Relaxed structures from a DFT study of the reaction F* + H* → HF(g) (recombinative desorption) at neighbouring atoms of two dimers in one row (Ge-F and Ge-H) on otherwise H-covered Ge(001)-2×1

They can include metastable forms and reference structures, such as a clean host or a free molecule. Learned potentials proposed many of the starting structures, and made any amorphous part.

A slab (FGe112H47), relaxed in r2SCAN+rVV10 with the first 64 atoms held:
160
Lattice="16.001 0 0 0 16.001 0 0 0 22.5" pbc="T T F"
H 2 0.829 6
H 6 0.829 6
H 10.001 0.829 6
H 14.001 0.829 6
H 2 3.171 6
H 6 3.171 6
H 10.001 3.171 6
H 14.001 3.171 6
H 2 4.829 6
H 6 4.829 6
H 10.001 4.829 6
H 14.001 4.829 6
H 2 7.171 6
H 6 7.171 6
H 10.001 7.171 6
H 14.001 7.171 6
H 2 8.83 6
H 6 8.83 6
H 10.001 8.83 6
H 14.001 8.83 6
H 2 11.172 6
H 6 11.172 6
H 10.001 11.172 6
H 14.001 11.172 6
H 2 12.83 6
H 6 12.83 6
H 10.001 12.83 6
H 14.001 12.83 6
H 2 15.172 6
H 6 15.172 6
H 10.001 15.172 6
H 14.001 15.172 6
Ge 2 2 7
Ge 6 2 7
Ge 10.001 2 7
Ge 14.001 2 7
Ge 2 6 7
Ge 6 6 7
Ge 10.001 6 7
Ge 14.001 6 7
Ge 2 10.001 7
Ge 6 10.001 7
Ge 10.001 10.001 7
Ge 14.001 10.001 7
Ge 2 14.001 7
Ge 6 14.001 7
Ge 10.001 14.001 7
Ge 14.001 14.001 7
Ge 0 2 8.414
Ge 4 2 8.414
Ge 8.001 2 8.414
Ge 12.001 2 8.414
Ge 0 6 8.414
Ge 4 6 8.414
Ge 8.001 6 8.414
Ge 12.001 6 8.414
Ge 0 10.001 8.414
Ge 4 10.001 8.414
Ge 8.001 10.001 8.414
Ge 12.001 10.001 8.414
Ge 0 14.001 8.414
Ge 4 14.001 8.414
Ge 8.001 14.001 8.414
Ge 12.001 14.001 8.414
Ge 4.032 0 9.823
Ge 7.969 0 9.823
Ge 12.033 0 9.822
Ge 15.97 0 9.822
Ge 4.029 3.999 9.82
Ge 7.969 4.001 9.823
Ge 12.032 4.001 9.823
Ge 15.97 4 9.821
Ge 4.031 8 9.823
Ge 7.969 8.001 9.823
Ge 12.033 8 9.824
Ge 15.97 8.001 9.822
Ge 4.029 12.002 9.821
Ge 7.969 12.001 9.823
Ge 12.032 12 9.823
Ge 15.97 12.001 9.821
Ge 2.001 0 11.149
Ge 10.001 0 11.149
Ge 2 4 11.149
Ge 2 8 11.15
Ge 1.999 12.001 11.149
Ge 10 4.002 11.151
Ge 10 8.001 11.151
Ge 10 11.999 11.151
Ge 6.001 0 11.321
Ge 14.002 0 11.32
Ge 5.997 3.997 11.316
Ge 14.002 3.999 11.318
Ge 6.001 8.001 11.321
Ge 14.002 8 11.322
Ge 5.997 12.004 11.316
Ge 14.002 12.002 11.318
Ge 2.001 2 12.512
Ge 10.002 2 12.512
Ge 2 6 12.512
Ge 10.001 6.002 12.519
Ge 2.001 10.001 12.512
Ge 10.002 9.999 12.52
Ge 2.001 14.001 12.512
Ge 10.001 14.001 12.512
Ge 6 2 12.783
Ge 14.003 2 12.782
Ge 5.991 5.995 12.777
Ge 14.006 5.997 12.781
Ge 5.991 10.006 12.777
Ge 14.006 10.004 12.781
Ge 6 14.001 12.783
Ge 14.002 14.001 12.782
Ge 0.119 2 14.072
Ge 3.882 2 14.072
Ge 8.12 1.999 14.072
Ge 11.884 1.999 14.071
Ge 0.12 6 14.072
Ge 3.88 6 14.073
Ge 8.103 5.971 14.071
Ge 11.892 5.995 14.074
Ge 0.12 10.001 14.072
Ge 3.88 10.001 14.074
Ge 8.102 10.03 14.072
Ge 11.893 10.006 14.074
Ge 0.119 14.001 14.072
Ge 3.882 14 14.073
Ge 8.12 14.003 14.072
Ge 11.884 14.001 14.071
Ge 0.753 0 15.333
Ge 3.248 0 15.333
Ge 8.754 0 15.333
Ge 11.249 0 15.333
Ge 0.753 4 15.333
Ge 3.248 4 15.335
Ge 8.758 3.989 15.344
Ge 11.253 3.997 15.337
Ge 0.755 8.001 15.332
Ge 3.251 8.001 15.336
Ge 8.783 8.001 15.268
Ge 11.287 8.001 15.336
Ge 0.753 12.001 15.333
Ge 3.248 12.001 15.335
Ge 8.758 12.013 15.344
Ge 11.253 12.004 15.338
H 0.216 -0.001 16.774
H 3.784 0.001 16.775
H 8.218 0 16.774
H 11.786 0 16.775
H 0.216 3.999 16.775
H 3.784 4.001 16.776
H 8.218 3.991 16.781
H 11.79 3.997 16.778
H 0.216 8 16.773
H 3.787 8.001 16.776
H 11.779 8.001 16.791
H 0.216 12 16.774
H 3.785 12.002 16.776
H 8.217 12.01 16.782
H 11.79 12.005 16.779
F 8.179 8.001 16.922

A slab (FGe112H49), relaxed in r2SCAN+rVV10 with the first 64 atoms held:
162
Lattice="16.001 0 0 0 16.001 0 0 0 22.5" pbc="T T F"
H 2 0.829 6
H 6 0.829 6
H 10.001 0.829 6
H 14.001 0.829 6
H 2 3.171 6
H 6 3.171 6
H 10.001 3.171 6
H 14.001 3.171 6
H 2 4.829 6
H 6 4.829 6
H 10.001 4.829 6
H 14.001 4.829 6
H 2 7.171 6
H 6 7.171 6
H 10.001 7.171 6
H 14.001 7.171 6
H 2 8.83 6
H 6 8.83 6
H 10.001 8.83 6
H 14.001 8.83 6
H 2 11.172 6
H 6 11.172 6
H 10.001 11.172 6
H 14.001 11.172 6
H 2 12.83 6
H 6 12.83 6
H 10.001 12.83 6
H 14.001 12.83 6
H 2 15.172 6
H 6 15.172 6
H 10.001 15.172 6
H 14.001 15.172 6
Ge 2 2 7
Ge 6 2 7
Ge 10.001 2 7
Ge 14.001 2 7
Ge 2 6 7
Ge 6 6 7
Ge 10.001 6 7
Ge 14.001 6 7
Ge 2 10.001 7
Ge 6 10.001 7
Ge 10.001 10.001 7
Ge 14.001 10.001 7
Ge 2 14.001 7
Ge 6 14.001 7
Ge 10.001 14.001 7
Ge 14.001 14.001 7
Ge 0 2 8.414
Ge 4 2 8.414
Ge 8.001 2 8.414
Ge 12.001 2 8.414
Ge 0 6 8.414
Ge 4 6 8.414
Ge 8.001 6 8.414
Ge 12.001 6 8.414
Ge 0 10.001 8.414
Ge 4 10.001 8.414
Ge 8.001 10.001 8.414
Ge 12.001 10.001 8.414
Ge 0 14.001 8.414
Ge 4 14.001 8.414
Ge 8.001 14.001 8.414
Ge 12.001 14.001 8.414
Ge 4.03 0 9.822
Ge 7.968 0 9.821
Ge 12.033 0 9.822
Ge 15.97 0.001 9.821
Ge 4.031 4 9.822
Ge 7.97 4 9.822
Ge 12.033 4 9.822
Ge 15.969 4.001 9.823
Ge 4.031 8.001 9.822
Ge 7.97 8.001 9.823
Ge 12.033 8.001 9.822
Ge 15.969 8.001 9.823
Ge 4.031 12 9.823
Ge 7.97 12 9.823
Ge 12.031 12 9.824
Ge 15.969 12 9.823
Ge 2 0 11.149
Ge 10 0.003 11.146
Ge 2 4.001 11.149
Ge 10.002 4.001 11.148
Ge 2 8 11.149
Ge 10.002 7.999 11.148
Ge 1.999 12 11.149
Ge 10 11.997 11.153
Ge 5.999 0.002 11.319
Ge 14.002 0.002 11.318
Ge 6 4 11.319
Ge 14.001 4.002 11.321
Ge 6 7.999 11.32
Ge 14.001 8 11.321
Ge 6.001 11.999 11.32
Ge 14 11.999 11.322
Ge 2 2.001 12.512
Ge 10.001 2.001 12.511
Ge 2 6 12.512
Ge 10.003 6 12.511
Ge 1.999 10 12.512
Ge 10.004 9.995 12.518
Ge 1.999 14.001 12.511
Ge 10.002 14.003 12.508
Ge 6 2.001 12.782
Ge 14.001 2.001 12.781
Ge 6.001 5.999 12.781
Ge 13.998 6.001 12.785
Ge 5.999 9.999 12.784
Ge 13.999 9.998 12.786
Ge 5.994 14.002 12.779
Ge 14.003 14.003 12.778
Ge 0.118 2.001 14.071
Ge 3.882 2.001 14.071
Ge 8.119 2.005 14.07
Ge 11.883 2.004 14.07
Ge 0.117 6.001 14.071
Ge 3.883 6 14.07
Ge 8.12 6.004 14.066
Ge 11.881 6.008 14.076
Ge 0.118 10 14.072
Ge 3.881 10 14.072
Ge 8.118 9.983 14.075
Ge 11.883 9.991 14.083
Ge 0.118 14.001 14.071
Ge 3.879 14.001 14.072
Ge 8.114 14.022 14.064
Ge 11.886 14.006 14.064
Ge 0.751 0.001 15.332
Ge 3.247 0.001 15.333
Ge 8.758 0.009 15.335
Ge 11.253 0.002 15.33
Ge 0.752 4.001 15.332
Ge 3.248 4.001 15.332
Ge 8.753 4.006 15.329
Ge 11.248 4.004 15.331
Ge 0.752 8 15.333
Ge 3.248 7.999 15.333
Ge 8.751 7.989 15.349
Ge 0.75 12.001 15.332
Ge 3.246 12 15.332
Ge 8.77 12.009 15.289
Ge 11.267 12.006 15.326
Ge 11.244 7.997 15.356
H 0.216 0 16.774
H 3.783 0.001 16.775
H 8.219 0 16.776
H 11.787 -0.001 16.772
H 0.217 4 16.774
H 3.784 4.001 16.774
H 8.215 4.003 16.77
H 11.782 4 16.774
H 0.217 7.999 16.775
H 3.784 8 16.775
H 8.185 7.967 16.775
H 11.79 7.988 16.791
H 0.215 12.001 16.774
H 3.782 12.002 16.774
H 8.246 12.008 16.757
H 11.776 12.027 16.775
H 9.238 10.79 17.616
F 9.781 10.073 17.858

A slab (FGe112H47), relaxed in r2SCAN+rVV10 with the first 64 atoms held:
160
Lattice="16.001 0 0 0 16.001 0 0 0 22.5" pbc="T T F"
H 2 0.829 6
H 6 0.829 6
H 10.001 0.829 6
H 14.001 0.829 6
H 2 3.171 6
H 6 3.171 6
H 10.001 3.171 6
H 14.001 3.171 6
H 2 4.829 6
H 6 4.829 6
H 10.001 4.829 6
H 14.001 4.829 6
H 2 7.171 6
H 6 7.171 6
H 10.001 7.171 6
H 14.001 7.171 6
H 2 8.83 6
H 6 8.83 6
H 10.001 8.83 6
H 14.001 8.83 6
H 2 11.172 6
H 6 11.172 6
H 10.001 11.172 6
H 14.001 11.172 6
H 2 12.83 6
H 6 12.83 6
H 10.001 12.83 6
H 14.001 12.83 6
H 2 15.172 6
H 6 15.172 6
H 10.001 15.172 6
H 14.001 15.172 6
Ge 2 2 7
Ge 6 2 7
Ge 10.001 2 7
Ge 14.001 2 7
Ge 2 6 7
Ge 6 6 7
Ge 10.001 6 7
Ge 14.001 6 7
Ge 2 10.001 7
Ge 6 10.001 7
Ge 10.001 10.001 7
Ge 14.001 10.001 7
Ge 2 14.001 7
Ge 6 14.001 7
Ge 10.001 14.001 7
Ge 14.001 14.001 7
Ge 0 2 8.414
Ge 4 2 8.414
Ge 8.001 2 8.414
Ge 12.001 2 8.414
Ge 0 6 8.414
Ge 4 6 8.414
Ge 8.001 6 8.414
Ge 12.001 6 8.414
Ge 0 10.001 8.414
Ge 4 10.001 8.414
Ge 8.001 10.001 8.414
Ge 12.001 10.001 8.414
Ge 0 14.001 8.414
Ge 4 14.001 8.414
Ge 8.001 14.001 8.414
Ge 12.001 14.001 8.414
Ge 4.031 0 9.821
Ge 7.968 0 9.821
Ge 12.034 -0.001 9.822
Ge 15.971 0.001 9.82
Ge 4.03 4 9.82
Ge 7.969 4.001 9.822
Ge 12.034 4.001 9.822
Ge 15.97 4 9.821
Ge 4.031 8 9.821
Ge 7.969 8.002 9.826
Ge 12.032 8.003 9.827
Ge 15.969 8 9.822
Ge 4.032 12.001 9.821
Ge 7.97 11.999 9.826
Ge 12.032 11.998 9.827
Ge 15.969 12.001 9.822
Ge 2.001 0 11.148
Ge 10 0.004 11.145
Ge 2 4 11.147
Ge 10.001 4.001 11.147
Ge 2 8 11.147
Ge 2.001 12.001 11.147
Ge 9.997 8.003 11.161
Ge 9.998 11.996 11.161
Ge 5.999 0.002 11.317
Ge 14.005 0.003 11.317
Ge 5.998 3.997 11.315
Ge 14.004 4 11.318
Ge 5.998 7.998 11.319
Ge 14.004 7.999 11.323
Ge 5.999 12 11.32
Ge 14.004 12.001 11.323
Ge 2.001 2 12.51
Ge 10.002 2.002 12.507
Ge 1.999 6 12.51
Ge 10.008 6.004 12.516
Ge 2.003 10 12.509
Ge 10.033 10 12.546
Ge 2.002 14.001 12.51
Ge 10.011 14 12.51
Ge 6.001 2 12.78
Ge 14.002 2.001 12.781
Ge 5.997 5.996 12.777
Ge 14.001 5.997 12.783
Ge 5.996 9.999 12.781
Ge 14.011 10 12.785
Ge 5.998 14.002 12.777
Ge 14.008 14.006 12.777
Ge 0.119 2.001 14.07
Ge 3.883 2 14.069
Ge 8.121 2.001 14.065
Ge 11.883 2.004 14.068
Ge 0.119 6 14.07
Ge 3.882 5.999 14.067
Ge 8.108 6 14.068
Ge 11.889 6.007 14.078
Ge 0.126 10 14.071
Ge 3.882 9.999 14.069
Ge 8.097 9.995 14.092
Ge 11.919 9.996 14.107
Ge 0.121 14.002 14.07
Ge 3.883 14.002 14.069
Ge 8.113 14.004 14.067
Ge 11.895 14.009 14.066
Ge 0.754 0 15.331
Ge 3.25 0.001 15.33
Ge 8.755 0.002 15.324
Ge 11.25 0.003 15.328
Ge 0.754 4.001 15.331
Ge 3.249 4 15.33
Ge 8.75 4 15.323
Ge 11.246 4.003 15.33
Ge 0.756 7.999 15.331
Ge 3.252 7.998 15.33
Ge 0.756 12.001 15.33
Ge 3.252 12.001 15.329
Ge 8.743 12.009 15.337
Ge 11.267 12.012 15.327
Ge 8.741 7.993 15.357
Ge 11.254 7.997 15.352
H 0.219 -0.001 16.773
H 3.786 0.001 16.772
H 8.217 0.002 16.765
H 11.784 0.003 16.77
H 0.219 3.999 16.773
H 3.786 4.001 16.771
H 8.212 3.994 16.764
H 11.778 3.997 16.773
H 0.221 8 16.773
H 3.789 7.999 16.77
H 11.801 7.974 16.787
H 0.221 12 16.772
H 3.789 12.001 16.77
H 11.799 12.04 16.769
H 9.237 10.738 17.443
F 9.659 10.02 17.866
